crystal, system, functional, remark, result
S vacancy near the interface of amorphous SiO2 on single-layer MoS2, "1.5 Å into the monolayer MoS2 from interface 2, at a site bonded to 3 Mo", HISS, one site in one model; a nearby site is lower; the defect moves or rebonds away from this site; not converged with the cell's size; a broken-symmetry spin state; the same calculation in HSE06 missed its lab check, U_eff (q = 0) 1.00 eV; U_eff (q = -1) 0.90 eV
O vacancy near the interface of monoclinic-phase ZrO2(001) on an amorphous SiO2 layer, "4.9 Å into the amorphous SiO2 from interface 1, at a site bonded to 2 Si", HSE06, one site in one model; this method missed its lab check, U_eff (q = +1) -0.76 eV
peroxide O-O bond arising from self-trapping of holes (net charge +2) in the amorphous In2O3 network, "on atoms within a few Å of an O site at the top of the valence band, originally bonded to In at 2.06 Å, In at 2.15 Å, In at 2.17 Å", r2SCAN, "a learned potential made the glass; not checked against measurements, and a related check on crystals missed; a single hole may be bound too weakly; one site in one model", defect correlation energy U_eff -0.24 eV
"O interstitial defect in amorphous InGaZnO4, cooling rate = 3 K/ps", "at a site where it rests at charge 0 as a peroxide ion, with O bonded to Ga at 1.92 Å, In at 2.22 Å, and O bonded to Ga at 1.94 Å, In at 2.14 Å", HSE06, "a learned potential made the glass; not checked against measurements, and a related check on crystals missed; a single hole may be bound too weakly; one site in one model", defect correlation energy U_eff -0.71 eV
N on O's site in amorphous In-Ga oxide (In:Ga = 1:5), "at an O site originally bonded to Ga at 1.84 Å, Ga at 1.90 Å, Ga at 1.98 Å", r2SCAN, "a learned potential made the glass; not checked against measurements, and a related check on crystals missed; a single hole may be bound too weakly; one site in one model; includes a lasting rearrangement of the glass", defect correlation energy U_eff -0.02 eV
interstitial H near the a-HfO2/a-Al2O3 interface, "4.6 Å into the amorphous Al2O3 from interface 2, bonded to 1 O at charge +1, bonded to 2 Al at charge -1", r2SCAN, one site in one model; the same calculation in HSE06 missed its lab check, U_eff (q = 0) -2.74 eV
C_3≡Si• defect near the interface of SiO2 on the polar faces of 4H-SiC, "0.8 Å into the 4H-SiC from interface 1, the Si face, (0001), of 4H-SiC against SiO2", TASK, one site in one model; the same calculation in HSE06 failed its lab check, U_eff (q = 0) 1.49 eV
an O vacancy near the interface of amorphous SiO2 on amorphous InGaZnO4 (model 2), "5.7 Å into the amorphous SiO2 from interface 2, at a site bonded to 2 Si", HSE06, one site in one model; not converged with the cell's size; this method missed its lab check, U_eff (q = +1) -0.46 eV
O at an interstitial site in amorphous Ga-Zn oxide (Ga:Zn = 2:1 at. ratio), "at a site where it rests at charge 0 as a peroxide ion, with O bonded to Ga at 1.85 Å, Ga at 1.97 Å, and O bonded to Zn at 2.03 Å, Ga at 2.13 Å", DD-PBE0, "a learned potential made the glass; not checked against measurements, and a related check on crystals missed; a single hole may be bound too weakly; one site in one model", defect correlation energy U_eff -2.02 eV
O at an interstitial site in amorphous In-Zn oxide (In:Zn = 1:3 at. ratio), "at a site where it rests at charge 0 as a peroxide ion, with O bonded to Zn at 1.94 Å, Zn at 2.08 Å, Zn at 2.15 Å, and O bonded to Zn at 1.99 Å, Zn at 2.14 Å, Zn at 2.29 Å", HSE06, "a learned potential made the glass; not checked against measurements, and a related check on crystals missed; a single hole may be bound too weakly; one site in one model; includes a lasting rearrangement of the glass; a lower form of another sort isn't counted", defect correlation energy U_eff -1.53 eV
peroxide state of self-trapped holes (charge +2) in amorphous Ga-Zn oxide with cation ratio Ga:Zn = 5:1, "on atoms within a few Å of an O site at the top of the valence band, originally bonded to Ga at 1.75 Å, Ga at 1.79 Å", HISS, "a learned potential made the glass; not checked against measurements, and a related check on crystals missed; a single hole may be bound too weakly; one site in one model", defect correlation energy U_eff -0.29 eV
a-Al2O3/a-SiO2 interface with a nearby oxygen vacancy, "4.4 Å into the amorphous Al2O3 from interface 1, at a site bonded to 3 Al", r2SCAN, one site in one model; includes a wider rearrangement of the stack; the same calculation in HSE06 missed its lab check, U_eff (q = 0) 1.85 eV
N on O's site in amorphous In-Ga-Zn oxide (In:Ga:Zn = 2:3:1), "at an O site originally bonded to Ga at 1.84 Å, Ga at 1.85 Å, In at 2.16 Å", HISS, "a learned potential made the glass; not checked against measurements, and a related check on crystals missed; a single hole may be bound too weakly; one site in one model", defect correlation energy U_eff 1.32 eV
"O_i defect in amorphous In-Ga-Zn oxide, cation ratio In:Ga:Zn = 2:1:1", "at a site where it rests at charge 0 as a peroxide ion, with O bonded to In at 2.25 Å, In at 2.38 Å, In at 2.43 Å, and O bonded to In at 2.27 Å, Ga at 2.34 Å, In at 2.47 Å", DD-PBE0, "a learned potential made the glass; not checked against measurements, and a related check on crystals missed; a single hole may be bound too weakly; one site in one model; includes a lasting rearrangement of the glass", defect correlation energy U_eff -0.48 eV
interstitial O in amorphous In-Ga-Zn oxide (In:Ga:Zn = 2:1:3), "at a site where it rests at charge 0 as a peroxide ion, with O bonded to In at 2.16 Å, In at 2.25 Å, In at 2.29 Å, and O bonded to Zn at 2.07 Å, Zn at 2.10 Å", DD-PBE0, "a learned potential made the glass; not checked against measurements, and a related check on crystals missed; a single hole may be bound too weakly; one site in one model; includes a lasting rearrangement of the glass; a lower form of another sort isn't counted", defect correlation energy U_eff -0.94 eV
O at an interstitial site in amorphous In-Ga oxide (In:Ga = 3:1 at. ratio), "at a site where it rests at charge 0 as a peroxide ion, with O bonded to Ga at 1.95 Å, In at 2.22 Å, and O bonded to Ga at 1.93 Å, In at 2.33 Å", HSE06 (relaxed in HSE06), "a learned potential made the glass; not checked against measurements, and a related check on crystals missed; one site in one model", defect correlation energy U_eff -0.83 eV
interstitial O in amorphous In-Ga-Zn oxide (In:Ga:Zn = 3:1:2), "at a site where it rests at charge 0 as a peroxide ion, with O bonded to Zn at 2.02 Å, and O bonded to Zn at 1.93 Å, Ga at 1.98 Å, In at 2.39 Å", DD-PBE0, "a learned potential made the glass; not checked against measurements, and a related check on crystals missed; a single hole may be bound too weakly; one site in one model", defect correlation energy U_eff -0.44 eV
interstitial O2 in an amorphous In–Ga–Zn oxide with atomic ratio In:Ga:Zn = 1:1:2, "at a site beside a void where it rests at charge 0 as a triplet O2 molecule, with O bonded to no metal, and O bonded to no metal", DD-PBE0, "a learned potential made the glass; not checked against measurements, and a related check on crystals missed; one site in one model; includes a lasting rearrangement of the glass", defect correlation energy U_eff -0.43 eV
Si dangling bond (backed by three O) near the interface of nitrided SiO2 on Si0.75Ge0.25(110) strained to Si, 6.1 Å into the amorphous SiO2 from interface 1, HISS, one site in one model; the same calculation in HSE06 missed its lab check, U_eff (q = 0) 1.96 eV
interstitial O2 in an amorphous In–Ga–Zn oxide with atomic ratio In:Ga:Zn = 1:2:1, "at a site beside a void where it rests at charge 0 as a triplet O2 molecule, with O bonded to no metal, and O bonded to Zn at 2.46 Å", HISS, "a learned potential made the glass; not checked against measurements, and a related check on crystals missed; one site in one model", defect correlation energy U_eff -0.06 eV
O at an interstitial site in amorphous In-Zn oxide (In:Zn = 2:1 at. ratio), "at a site where it rests at charge 0 as a peroxide ion, with O bonded to Zn at 2.02 Å, In at 2.31 Å, and O bonded to In at 2.12 Å, Zn at 2.15 Å, Zn at 2.16 Å", HSE06 (relaxed in HSE06), "a learned potential made the glass; not checked against measurements, and a related check on crystals missed; one site in one model; a lower form of another sort isn't counted", defect correlation energy U_eff -1.00 eV
an interstitial O2 molecule in amorphous In-Ga-Zn oxide (In:Ga:Zn = 5:1:3), mean over sites beside voids, HSE06, "a learned potential made the glass; not checked against measurements, and a related check on crystals missed; the sites that gave a value needn't be typical", defect correlation energy U_eff 0.41 eV
O at an interstitial site in amorphous In-Ga oxide (In:Ga = 2:1 at. ratio), "at a site where it rests at charge 0 as a peroxide ion, with O bonded to Ga at 2.14 Å, In at 2.24 Å, In at 2.44 Å, and O bonded to Ga at 2.05 Å, In at 2.23 Å, In at 2.40 Å, In at 2.63 Å", HSE06, "a learned potential made the glass; not checked against measurements, and a related check on crystals missed; a single hole may be bound too weakly; one site in one model", defect correlation energy U_eff -0.57 eV
a Ga vacancy near the interface of Al2O3 on GaN(0001), "4.2 Å into the GaN from interface 2, the N face, (000-1), of GaN against Al2O3, at a site bonded to 4 N", HSE06, one site in one model; a broken-symmetry spin state; this method missed its lab check, U_eff (q = 0) 0.71 eV